formula, space group, case, functional, net magnetic moment μ [μB per atom]
CaCoOS, Cmc21, +4.5% shear strain between [010] and [100], DFT (r2SCAN), 0.00
LaCo, Cmcm, -, optB86b-vdW, 0.25
MnIn₂, P4/mmm, -, DFT (LDA), 0.85
ZnMoF₆, R3̄, -, PBEsol+SOC, 0.25